First-principles data

When a free-standing (001) slab of polar orthorhombic (Pca21) HfO2 with 6 cation layers (polar c axis, 1×2 cell, 2 OH⁻ on the P+ face and 2 H⁺ on the P− face, 2 Sm_Hf + 1 V_O per 52 Å² cell, Sm in the outermost cation layer of the P+ face) is calculated with one-shot HSE06 on r2SCAN+rVV10 orbitals and geometries (remark: not checked against measurements; includes a lasting rearrangement of the host), the solution energy (taking up bixbyite Sm2O3 and giving off monoclinic HfO2) is -0.462 eV per Sm.